DFT results

* (211) Ge₂NiO₆ surface (space group P4₂/mnm), spin-restricted: r2SCAN meta-GGA γ_surf 1.44 J m⁻²
* (111) L12 Rh₃V surface: r2SCAN meta-GGA γ_surf 2.47 J m⁻²
* (011̄1) CuGa₃Ir surface (space group P3m1): r2SCAN meta-GGA γ_surf 1.16 J m⁻²
* Lu12Zr10GeSiO42 (space group Cm), (010) surface: r2SCAN meta-GGA γ_surf 1.36 J m⁻²